DFT results

With WC, we obtain for lanthanum monotelluride in I4/mmm a theoretical band gap of 0.00 eV. Experiment gives LaTe (NaCl type, Fm-3m) a band gap of 0 eV (a metal, no gap).
Calculations on a (010) slab of lead bismuth telluride Pb$_{2}$Bi$_{2}$Te$_{5}$ in Cm (6.3 Å film) with DFT (PBEsol) yield a theoretical band gap of 1.07 eV.